Calculated properties

TiSi3C4 [P3m1], (11-20)-oriented surface, 7.8 Å thick | r2SCAN | mean nearest-neighbour distance 1.849 Å | vertical distance between the film's topmost and bottommost nuclei 6.633 Å | shortest interatomic distance 1.755 Å
LiAuAsCl [Pmmn], (010)-oriented surface, 7.1 Å thick | PBEsol | mean nearest-neighbour distance 2.451 Å | vertical distance between the film's topmost and bottommost nuclei 5.184 Å | shortest interatomic distance 2.386 Å
Cd2HgSeTe2 [P3m1], (11-20)-oriented surface, 9.0 Å thick | PBEsol | mean nearest-neighbour distance 2.693 Å | vertical distance between the film's topmost and bottommost nuclei 7.556 Å | shortest interatomic distance 2.601 Å
ZrWTe8 [P422], (100)-oriented surface, 6.5 Å thick | PBEsol | mean nearest-neighbour distance 2.824 Å | vertical distance between the film's topmost and bottommost nuclei 4.343 Å | shortest interatomic distance 2.796 Å
OsSbSe [P21/c], (001) surface, 8.8 Å film | PBEsol | mean nearest-neighbour distance 2.456 Å | vertical distance between the film's topmost and bottommost nuclei 7.049 Å | shortest interatomic distance 2.374 Å
BaSrTiO4 [I4mm], (100)-oriented surface, 3.9 Å thick | PBEsol | mean nearest-neighbour distance 2.065 Å | vertical distance between the film's topmost and bottommost nuclei 3.018 Å | shortest interatomic distance 1.794 Å
Ge3SSeTe [Cm], (010) surface, 8.0 Å film | PBE | mean nearest-neighbour distance 2.553 Å | vertical distance between the film's topmost and bottommost nuclei 6.662 Å | shortest interatomic distance 2.343 Å
HfTi2 [P-6m2], (11-20)-oriented surface, 9.3 Å thick | PBEsol | mean nearest-neighbour distance 2.738 Å | vertical distance between the film's topmost and bottommost nuclei 7.237 Å | shortest interatomic distance 2.668 Å